Computed values

compound  space group  system  functional  remark  result
alpha-Al2O3  R-3c  C on O's site next to Zn on Al's site, charge +2, C1 symmetry, atom: the defect's C, with 2 O, 1 Zn and 1 Al as neighbours  r2SCAN  -  Einstein frequency along the stiffest axis (all other atoms fixed) 873 cm⁻¹; Einstein wavenumber along the intermediate principal axis (all other atoms fixed) 753 cm⁻¹; Einstein-oscillator wavenumber ν̃_E for one atom vibrating along its axis of smallest force constant in an otherwise rigid lattice 563 cm⁻¹
CaF2(111)  -  reaction Ca* + 2 F* + PMe3(g) → Ca vacancy + CaF2(PMe3)(g) at a top Ca atom (originally bonded to 7 F), 1.52 nm² cell  rev-vdW-DF2//r²SCAN+rVV10  not checked against measurements  energy change of the overall reaction per etched atom 5.13 eV
H interstitial near the o-Hf0.5Zr0.5O2(100)/a-SiO2 interface  -  z = 6.4 Å into a-SiO2 (z = 0 at interface 1), nearest bonded atoms 1 O at q = +1 and 1 Si at q = -1  TASK  one site in one model; shallow levels aren't counted; its depth differs with its charge  stable charge state (EF at VBM of orthorhombic Hf0.5Zr0.5O2) 1 e; thermodynamically stable charge state at EF = E_CBM of orthorhombic Hf0.5Zr0.5O2 -1 e
bare wurtzite ZnO(10-10)  -  ordered monolayer of the alcohol C18H38O (R-OH → RO* + H*, R = octadecyl, H* on a surface anion), 4.47 molecules per nm², 3 per cell  rev-vdW-DF2  not checked against measurements; protons moved, so the layer isn't quite the equation's product  energy change per molecule on reaction of the gas with the uncoated surface (negative if energy is released) -2.84 eV; grafting energy per unit area from the vapour onto the ungrafted surface (negative = favourable) -12.7 eV/nm²
splitting of Co(CO)3* into Co(CO)2* and CO* on the silicon-terminated (111) face of CoSi2 already carrying 2.7 adsorbed cobalt atoms per square nanometer  -  slab cell with a surface area of 1.12 nm²  RPBE//rev-vdW-DF2  -  intrinsic activation energy of the surface step, from the adsorbed reactant 0.12 eV
SiH(OH)2-SiH3 + ClO⁻ reaction in water (Si–Si bond oxidation, silicon cluster model)  -  3 more waters included explicitly, 1 mol dm⁻³ etchant, oxidation proceeds stepwise  B3LYP-D4/C-PCM  this method missed its lab check; only the oxidant's O transfer was searched, and its Cl transfer may be much faster  Gibbs free energy rise ΔG (25 °C, between the two barrier-defining points of ωB97M-V) 29.6 kJ/mol
Sn on Hf's site in amorphous Hf41Si11N48  -  mean over sites  r2SCAN  not checked against measurements; a learned potential made the glass; other atoms move most in some hops; some hops end in hardly any well; sites were chosen for an easy hop of the host's atom  ΔE‡ for the hop into a neighboring Hf vacancy 0.73 eV
an extra W atom in amorphous HfAl2O5  -  charge +5, Fermi level at mid-gap, mean over cells' lowest sites  HSE06 on r²SCAN geometries  not checked against measurements; a learned potential made the glass  insertion energy relative to an isolated W atom -5.37 eV
an extra Y atom in amorphous W4N  -  relaxed from the largest voids, mean over sites  r2SCAN  a learned potential made the glass  Bader effective charge of Y at the easiest hop's saddle, positive for electron loss 1.57 e; volume of the Bader basin of Y at the easiest hop's saddle 13.2 Å^3; magnetic moment of Y at the easiest hop's saddle 0 μ_B; d_min(Y–X), X = any atom, at the lowest-energy-barrier saddle point 2.32 Å
glassy LaAlO3  -  one H2 molecule, at the minimum-energy site of one simulation cell, centre 2.38 Å from the closest atom of the guest-free glass, closest contact H···O = 2.18 Å  r²SCAN+rVV10  not checked against measurements; a learned potential made the glass; a lower site may be missing  gas insertion energy E_ins (w.r.t. the free gas, negative for binding) 0.06 eV; ΔZPE of dissolution 0.17 eV
amorphous Y2O3  -  reaction Y-O + HBr → Y-Br + H-O of one molecule with one Y-O bond, at one 2.21 Å bond picked as typical, with the attacked Y bonded to 6 O, and the leaving O to 4 Y at angles of 100°, 104° and 123° to the bond, in the product  r²SCAN+rVV10  a learned potential made the glass; other bonds change too; the molecule falls apart with no barrier; the attacked bond doesn't fully break  interatomic distance from the attacked Y center to the leaving-group O 2.40 Å; distance between the attacked Y and the Br of the molecule 2.86 Å; interatomic distance between the reacting molecule's Br and the migrating H 4.50 Å; distance between the leaving O and the transferred H 1.00 Å
H⁺ release in aqueous medium ([As(C2H4NO2)(OH)2] + H2O ⇄ [As(C2H4NO2)(OH)3]⁻ + H⁺)  -  ligand, in any protonation state: glycinate  PBE0-D3(BJ)/SMD//B3LYP-D4 with no outer waters and a literature proton hydration energy  the same calculation in ωB97M-V/SMD missed its lab check; the method's mean absolute error on like measurements is 4.1 log units  acid ionization constant (pK_a) at 25 °C 10.1
I-doped In2O3 (Ia-3, 4.8×10²⁰ cm⁻³, 1.04% of O sites substituted)  -  periodic dopants in the neutral charge state, lattice vectors of the r2SCAN-relaxed undoped host, spin-orbit effects omitted  TASK on r²SCAN geometries  not checked against measurements  ratio of doped to pristine band group velocity at the Fermi level, with supercell folding corrected for 1; spectral weight retained by the unfolded band at EF 97 %; projection of the band onto I atoms at the Fermi surface 0.8 %; contribution of the replaced host atom to the band at the Fermi surface before doping 0.4 %
near-surface diffusion of atomic O into the Pd(111) slab  -  O overlayer of areal density 5.0 nm⁻² (3 atoms per cell), most weakly held atom penetrating from its optimal site no more than 2.15 Å beneath the surface to its optimal site 2.15 to 4.3 Å beneath it, remainder left adsorbed  r²SCAN+rVV10 + harmonic transition-state theory on rescaled rev-vdW-DF2 geometries and vibrations  not checked against measurements  lg(k/s⁻¹) at 200 °C -5.9; lg(k/s⁻¹) at 300 °C -2.6; lg(k/s⁻¹) at 400 °C -0.3
amorphous Ga-Zn oxide (Ga:Zn = 5:1)  -  O atom (bonded to 3 Ga; 2.68 Å from the defect) at an O vacancy with one H 3.9 Å away (charge +1; as H on metal; the missing O was bonded to 3 Ga; the metals nearest to the vacant site are Ga at 1.8 Å, Ga at 2.1 Å, Ga at 2.4 Å, Ga at 2.9 Å and Ga at 3.2 Å)  LAK on r²SCAN geometries  such values missed their lab check; a learned potential made the glass  ¹⁷O quadrupolar coupling constant C_Q 5.06 MHz
second transition state in the aqueous cleavage of the Si-H bond of Si(OSiH3)(SiH3)2-H (a cluster model of silicon's native oxide) by NH2O⁻  -  3 further explicit waters, etchant at 1 mol/L, associative path; at this point: Si-H breaks and H transfer  ωB97M-V/SMD//B3LYP-D4  -  Si-H WBO (bond to leaving group) 0.11; IAO charge on the central Si atom 1.00 e; leaving-hydrogen IAO charge -0.28 e
Ge  Fd-3m  Cu_Ge at the perfect screw dislocation, Burgers vector 1/2⟨110⟩, line along ⟨110⟩, core structure: glide set, reconstructed with a double period, one defect per 16.1 Å of line  r2SCAN  not checked against measurements  Fermi level above the bulk VBM at which the defect in the bulk changes between charge states 0 and -1 0.06 eV; Fermi level above the bulk VBM at which the defect in the bulk changes between charge states -1 and -2 0.25 eV
single N adatom on the Mo(100) surface  -  -  PBEsol  the same calculation in r2SCAN+rVV10 missed its lab check on barriers; probably depends on the cell's size  ΔE_hop, easy direction 1.202 eV
reaction Rh(C2H4)2(acac)* → Rh(C2H4)2* + acac* on Rh(211) precovered with 1.7 acac per nm²  -  1.78 nm² cell, acac: acetylacetonate  optB88-vdW//rev-vdW-DF2  the same calculation in rev-vdW-DF2 missed its lab check on clean surfaces' barriers; a lower path may have been missed; DFT didn't follow the whole path  intrinsic activation energy of the surface step, from the adsorbed reactant 0.67 eV
zircon-type HfSiO4  -  Ti-H pair (Ti_{Hf}–H_{i}), charge +1, atom: O with 1 H at 0.99 Å, 1 Si at 1.71 Å, 1 Ti at 2.30 Å and 1 Hf at 2.46 Å, 1.0 Å from the defect  r²SCAN ΔSCF  such values missed their lab check  O 1s binding energy shift with respect to the pristine bulk 2.59 eV; initial-state O 1s binding-energy shift with respect to the pristine crystal 2.22 eV; final-state relaxation contribution to the O 1s BE shift from the perfect-lattice value 0.37 eV
the gas-phase abstraction Al(N(CH3)2)3 + H → Al(CH3NCH2)(N(CH3)2)2 + H2  -  -  r²SCAN-D4//ωB97X-D3(BJ)  the same calculation in ωB97M-V missed its lab check on activation energies  activation enthalpy ΔH‡ at 298 K for the doublet pathway from isolated reactants -20.2 kJ/mol
MFM capacitor at 0 V (ferroelectric: tetragonal P4mm PbZr0.5Ti0.5O3 (001), both electrodes: Ag (001))  -  16 cation planes thick, ending in (Zr,Ti)O2 below and PbO above, ordered alloy, fcc Ag strained to fit the film, single domain, polarized away from the top interface, planes counted from the interface that the polarization points away from  r²SCAN+rVV10  not checked against measurements; an interface reacted  out-of-plane polar cation–anion displacement in cation layer 7 0.42 Å; out-of-plane polar cation–anion displacement in cation layer 8 0.31 Å; out-of-plane polar cation–anion displacement in cation layer 9 0.42 Å; out-of-plane polar cation–anion displacement in cation layer 10 0.31 Å; out-of-plane polar cation–anion displacement in cation layer 11 0.42 Å; out-of-plane polar cation–anion displacement in cation layer 12 0.31 Å
amorphous gallium zinc oxide with an atomic Ga:Zn ratio of 1:5  -  O atom (of a hydroxyl; neighbours Ga at 1.93 Å (which has 4 O), Zn at 2.13 Å (4 O), Zn at 2.19 Å (4 O); H at 0.993 Å; 0.99 Å from the defect) at interstitial H (charge +1; as a hydroxyl; nearest metals Zn at 2.4 Å, Ga at 2.5 Å, Zn at 2.6 Å, Ga at 2.6 Å and Zn at 2.8 Å)  HSE06 ΔSCF on r²SCAN geometries  a learned potential made the glass; without the cell's charged background, about 0.2 eV higher per unit of positive charge  O 1s binding energy relative to the average for oxygen in the defect-free film 2.28 eV
La-substituted Pbca Hf0.5Zr0.5O2 (antipolar orthorhombic), La/(all cations) = 12.5%, compensating O vacancy site fraction = 3.12%  -  lattice-matched to the polar phase's (001) plane under 0% biaxial strain, own minimum-energy orientation, cation disorder from a single Hf14Zr14La4O62 SQS  LDA  not checked against measurements  energy difference from the polar Pca2_1 film, E − E_film(Pca2_1) 2.3 meV per formula unit
bare Pt(111) slab  -  surface Pt atom (bonded to H and 9 Pt; level with the adsorbate-free surface's top heavy atom; one of 4 alike) beside reacted SiH3(NiPr2) (split into C6H14NSi (on Pt) and 3 × H (on Pt)), at a coverage of 0.94/nm²  r²SCAN on r²SCAN+rVV10 geometries  other products may be lower  Bader charge on Pt in the ground state -0.04 e; Bader charge of Pt with the core hole (hole charge included) 0.03 e; difference between the highest and lowest initial-state Pt 4f7/2 shifts of like atoms 0.08 eV
amorphous In-Ga-Zn oxide (In:Ga:Zn = 1:3:2)  -  O atom (bonded to 2 Ga and 1 Zn; 3.71 Å from the defect) at an O vacancy (charge +2; the missing O was bonded to 3 Ga and 1 Zn; nearest metals Ga at 2.1 Å, Ga at 2.3 Å, Ga at 2.3 Å, Zn at 2.4 Å and Ga at 3.0 Å)  HSE06 on r²SCAN geometries  such values missed their lab check; a learned potential made the glass  ¹⁷O quadrupolar coupling constant C_Q 5.92 MHz
ordered Hf0.5Zr0.5O2  Pc  La-Ta pair (La_{Hf}–Ta_{Hf}), polar orthorhombic phase, Hf and Zr in alternate (001) planes, charge +1, spin 1/2, about C1 symmetry, nucleus: O with 1 O at 2.08 Å, 2 Hf at 2.21 to 2.25 Å and 2 Zr at 2.22 to 2.33 Å, 2.08 Å from the atom with the most spin  PBEsol on HSE06 geometries  a lower, rearranged state exists  ¹⁷O isotropic hyperfine coupling constant -46.4 MHz; A_dip(¹⁷O) (A∥ = A_iso + 2A_dip) -56.7 MHz; e²qQ/h for ¹⁷O -5.18 MHz; net spin within the atom's Voronoi cell 0.358 electrons
In2O3 (Ia-3) with Ti on 1.56% of the In sites (4.8×10²⁰ cm⁻³)  -  periodic array of neutral dopants, site beside 6 O, at the undoped r2SCAN lattice, site symmetry 2, no spin-orbit coupling  r2SCAN  not checked against measurements; another form is close in energy, and other methods may prefer it  shift of the valence band maximum on doping, referenced to the host atomic cores -0.015 eV; spectral weight retained by the valence band edge 95 %; VBM weight on Ti 0.0 %; shift of the conduction band minimum on doping, referenced to the host atomic cores 0.020 eV; band-unfolding weight of the CBM state 99 %; Ti character of the CBM 0.3 %
fully strained Si0.5Ge0.5 on Si(001)  -  Ge vacancy (charge -2; 0.7 Å into the Si0.5Ge0.5 from the interface; nearest its centre are Si at 1.0 Å, Si at 2.1 Å and Si at 2.1 Å) in a stack  PBEsol on HSE06 geometries  atoms' shifts narrowly missed their lab check; one small model of the interface  initial-state contribution to the defect-induced Si 2p binding-energy shift of an atom 4.4 Å from the defect's center -0.34 eV
bare iridium (111) substrate  -  band of the C-H stretch of CH3 bonded to O (the 3rd highest in wavenumber of 3 such; one mode per cell) at the reacting site before the step OMe* + H* → MeOH (earlier: MeOH dissociates at a bond to H), 1.0 nm² per periodic cell  r²SCAN+rVV10  such values missed their lab check in r2SCAN+rVV10  wave number (harmonic) 2798 cm⁻¹; anharmonic frequency (Morse estimate) 2646 cm⁻¹; harmonic wavenumber after deuteration (H → D) 2013 cm⁻¹
tetragonal GeO2  -  W at the Ge position (W_{Ge}), charge +1, spin 1/2, about D2h symmetry, nucleus: Ge with 6 O at 1.85 to 1.92 Å, 2.95 Å from the atom with the most spin, mean of 2 alike  HSE06  the isotropic part lacks core polarization  ⁷³Ge Fermi contact hyperfine interaction -63.2 MHz; anisotropic ⁷³Ge hyperfine coupling constant b (A∥ = a + 2b) -0.96 MHz
bare InAs (110) substrate  -  O atom (in ClMoO2; bonded to Mo, and to In of the surface; one of 2 alike) of the adsorbed product of the step MoO2Cl2 → MoO2Cl* + Cl*, at a coverage of 0.64/nm²  PBEsol ΔSCF on r²SCAN+rVV10 geometries  its lab check passed, but had no case like this; the product may have lower forms; less sure, as electrons probably drifted into a level that the hole pulls down  BE(O 1s) relative to E_vac of the surface prior to adsorption (single-line experimental calibration) 535.76 eV